{"formula": "Hf2TiIrO8", "case": "(010) film, about 10 Å thick ({110} on the underlying tetragonal axes)", "xc": "TM", "D(E) averaged from about 0.2 eV below to about 0.2 eV above EF [states/eV per atom]": 0.235, "degree of spin polarisation around EF [%]": -79.94, "largest local magnetic moment (spin contribution) [Bohr magnetons]": 0.834}
{"formula": "Cu1 Ga1 Sr1 Zn2", "sg": "No. 44", "xc": "r2SCAN", "D(E) averaged from about 0.2 eV below to about 0.2 eV above EF [states/eV per atom]": 0.472}
{"formula": "As3 Cu1 Ge2 (010) surface", "sg": "No. 44", "case": "17.7 Å film", "xc": "WC", "D(E) averaged from about 0.2 eV below to about 0.2 eV above EF [states/eV per atom]": 0.188}
{"formula": "Ba2SrZn2Ga2", "sg": "R-3m", "case": "(11-20) surface, 6.7 Å film", "xc": "PBEsol", "D(E) averaged from about 0.2 eV below to about 0.2 eV above EF [states/eV per atom]": 0.814}
{"formula": "Hf3RhAu2Al3", "sg": "P-62m", "case": "(10-10) surface, 5.8 Å film", "xc": "r2SCAN", "D(E) averaged from about 0.2 eV below to about 0.2 eV above EF [states/eV per atom]": 0.736}
{"formula": "Te3 Zr1", "sg": "No. 11", "xc": "SCAN+rVV10", "D(E) averaged from about 0.2 eV below to about 0.2 eV above EF [states/eV per atom]": 0.261}
{"formula": "Rh8Al", "sg": "I4/mmm", "case": "(110) surface, 17.0 Å film", "xc": "r2SCAN+D3(BJ)", "D(E) averaged from about 0.2 eV below to about 0.2 eV above EF [states/eV per atom]": 1.405}
{"formula": "Zr4AuGe", "sg": "P4/mcc", "case": "(101) surface, 4.2 Å film", "xc": "r2SCAN", "D(E) averaged from about 0.2 eV below to about 0.2 eV above EF [states/eV per atom]": 1.047}
{"formula": "CaAuAl2", "sg": "Cmcm", "case": "(001) surface, 7.0 Å film", "xc": "r2SCAN", "remark": "doubtful", "D(E) averaged from about 0.2 eV below to about 0.2 eV above EF [states/eV per atom]": 0.571}
{"formula": "Ag1 Ca6 Ga5 (010) surface", "sg": "No. 65", "case": "23.0 Å film", "xc": "HSEsol", "D(E) averaged from about 0.2 eV below to about 0.2 eV above EF [states/eV per atom]": 0.484}
{"formula": "Al (001) surface", "sg": "No. 225", "case": "6.0 Å film", "xc": "r2SCAN", "D(E) averaged from about 0.2 eV below to about 0.2 eV above EF [states/eV per atom]": 0.409}
{"formula": "Al2 Rh3 W1", "sg": "No. 123", "xc": "HSEsol", "D(E) averaged from about 0.2 eV below to about 0.2 eV above EF [states/eV per atom]": 0.181}